formula & case & theory & remark & result \\
\hline
adsorbate-free GaN(10-10) with one In incorporated in the top layer at the closest like site not bonded to the reaction center & reaction NH3(g) → NH2* + H* (dissociative adsorption; NH2 goes to the Ga atom and H to the N atom) at two bonded surface atoms (bare Ga and bare N), in-plane supercell area 1.32 nm² & rev-vdW-DF2//r²SCAN+rVV10 & r2SCAN+rVV10 missed its lab check on barriers; the adsorbed state is at another site & activation barrier (from the adsorbed state) 0.91 eV \\
clean (0001) surface of ruthenium & C atom (bonded to 3 H and N; one of 8 alike) of intact adsorbed Ta(NMe2)5, at a coverage of 0.99/nm² & PBEsol ΔSCF on r²SCAN+rVV10 geometries & not checked against measurements; at best metastable, as a reacted form is lower & core-level C 1s binding-energy shift (relative to C bonded to 3 H and N in gaseous Ta(NMe2)5, after adding the adsorbate-free surface's work function) 0.02 eV \\
interstitial chlorine in low-density amorphous InGaZnO4 (4.75 g/cm³) & site where it sits as a chloride ion in charge state -1, Cl bonded to In at 2.47 Å and Zn at 2.80 Å, EF at the CBM, relative to ½Cl2 & r²SCAN & a learned potential made the glass; not checked against measurements; one site in one model & formation energy (charge -1) -1.96 eV \\
N2* on the Si-terminated RhSi(011) surface (MnP structure type, axes b < a < c) & - & detailed balance with unit sticking on rev-vdW-DF2 & this method missed its lab check on binding energies & log10 of the desorption rate constant in s⁻¹ (200 °C) 12.2; log10 of the desorption rate constant in s⁻¹ (300 °C) 12.3; log10 of the desorption rate constant in s⁻¹ (400 °C) 12.3 \\
α-quartz SiO2 & complex formed by Na in an interstitial position and C substituting for Si, defect charge +1, C1 point symmetry & RPBE at r²SCAN's lattice & - & mean distance from C to 3 O neighbours (for the defect's C) 1.395 Å \\
gas-phase reaction TiMe4 + H2O → TiMe3(OH) + CH4 & - & ωB97M(2)//PBE0-D3(BJ) & not checked against measurements & reaction enthalpy at 298 K -184.3 kJ/mol \\
solution-phase reaction H2O + SiH3(GeH3) → H2 + GeH2(OH)(SiH3) (solvent: water) & 1 molar in pure water, molecules treated as undissociated, explicit solvent omitted & ωB97M-V/C-PCM//B3LYP-D4 & checked against only a few measurements & Gibbs energy of reaction at 25 °C 3.0 kJ/mol \\
gaseous CoF2(NH2) & name: amidodifluorocobalt & ωB97M-V//ωB97X-D3(BJ) & not checked against measurements; a structure keeps a stray imaginary mode; not a one-electron transition, so may not be a spectrum's first strong band & anion vertical detachment energy 3.41 eV \\
gaseous Ru(OSi(CH3)(OSiH3)2)Cp(CO)2 & - & ωB97X-D3(BJ) & - & dipole moment 4.64 D \\
GaCl + O⁻ channel of DEA to gaseous GaOCl & - & PBE0-D3(BJ)//ωB97X-D3(BJ) & not checked against measurements & thermochemical threshold energy at 0 K 1.57 eV \\
a-Ta2O5 (4.7 OH/nm²) & reaction O-H* + MoCl5 → O-MoCl4* + HCl at a full inhibitor layer of bis(dimethylamino)dimethylsilane (bound by SiMe2(NMe2)2 + H* → SiC4H12N* + C2H7N; 3.1 per nm²), less one molecule per cell,, at a gas pressure of 10 Pa, in a 1.27 nm² simulation cell & transition-state theory on r²SCAN+rVV10 & not checked against measurements; an unconfirmed saddle; one patch of a glass that a learned potential made; other bonds change too; the adsorbed precursor is ionized, so this holds only at about one per cell; the slab has a lower form; with estimated vibrations & Arrhenius activation energy of the reaction from the adsorbed state (400 °C) 0.20 eV; log10 of the prefactor of the reaction from the adsorbed state in s⁻¹ (400 °C) 11.4; log10 of the rate constant of the reaction from the adsorbed state in s⁻¹ (400 °C) 9.9 \\
amorphous In-Ga-Zn oxide (In:Ga:Zn = 3:1:1) & O atom (of a hydroxyl; neighbours In at 2.20 Å (which has 6 O), In at 2.24 Å (6 O); H at 0.970 Å; 0.97 Å from the defect) at interstitial H (charge -1; as a hydroxyl; nearest metals In at 2.6 Å, In at 2.6 Å, In at 3.2 Å, Ga at 3.3 Å and Zn at 3.7 Å) & HSE06 ΔSCF on r²SCAN geometries & a learned potential made the glass; metals trap two of the electrons, and in HSE06 such forms are almost never as stable as charge +1; without the cell's charged background, about 0.2 eV higher per unit of positive charge & core-level O 1s binding-energy shift (relative to its element's mean in the defect-free film) 1.48 eV \\
MoOF* → MoF* + O* on Mo(110) already carrying 8.9 × 10¹⁴ C adatoms/cm² & slab cell with a surface area of 1.12 nm² & rev-vdW-DF2 & this method missed its lab check on clean surfaces' barriers; the surface itself rearranges; the layer rearranges into a higher form than its reference, and a lower one may exist; an adsorbed state may be short-lived; the layer has a lower arrangement that the search missed; may include a further rebuilding of the surface & activation barrier from the adsorbed reactant 0.22 eV \\
amorphous phase of In-Ga-Zn-O with 5:1:6 cation stoichiometry & O atom (bonded to 1 In and 3 Zn; 3.22 Å from the defect) at an O vacancy holding one H (charge +1; as H on metal; the missing O was bonded to 1 In, 1 Ga and 1 Zn; nearest metals Ga at 1.8 Å, In at 2.0 Å, Zn at 2.8 Å, In at 3.4 Å and Zn at 3.7 Å) & HSE06 on r²SCAN geometries & such values missed their lab check; a learned potential made the glass & quadrupole coupling C_Q of ¹⁷O -2.87 MHz \\
hydroxylated (-111) face of monoclinic-phase HfO2 with singly coordinated OH at 2.3 nm⁻² and bridging OH at 2.3 nm⁻² & band of the O-H stretch of hydrogen-bonded OH bonded to two Hf (one mode per cell) at the reacting site after the step O-H* + HfCl4 → O-HfCl3* + HCl, 1.3 nm² per periodic cell & r²SCAN+rVV10 & such values missed their lab check in r2SCAN+rVV10; the product may have lower forms & harmonic wavenumber 3057 cm-1; harmonic wavenumber with D in place of H 2230 cm-1 \\
the gas-phase dissociative ionization e⁻ + WFCl3 → WFCl2 + Cl⁺ + 2 e⁻ & - & r²SCAN-D4//ωB97X-D3(BJ) & not checked against measurements & thermochemical threshold energy at 0 K 16.99 eV \\